Simulation summary

Within Hartree-Fock, AsBe2P3Si2 (space group C2, #5) (remark: doubtful: it includes the strain energy of another functional's geometry) is found to have a BeSiP2–BeSiAs2 mixing energy (I-42d endmembers as reference) of 5.307 meV/atom.